DFT results

Within HSE06 + one-dimensional multiphonon theory, a carbon interstitial ($\mathrm{C_{i}}$) in zinc-blende SiC (total magnetic moment 0 μB for q = +2 and 1 μB for q = +1) (remark: such values missed their lab check badly, and real capture can be far faster) is found to have a hole-capture cross section of the +1 charge state at 300 K, direct multiphonon process of 1.9e-19 cm², a hole-capture cross section of the +1 charge state at 150 K, direct multiphonon process of 3.2e-20 cm², a hole-capture cross section of the +1 charge state at 450 K, direct multiphonon process of 5.2e-19 cm², a nonradiative hole capture coefficient at 300 K, direct multiphonon emission, for a centre initially in charge state +1 of 1.6e-12 cm³/s and an E$_a$(σ$_p$) near 300 K, q = +1 before capture of 0.07 eV.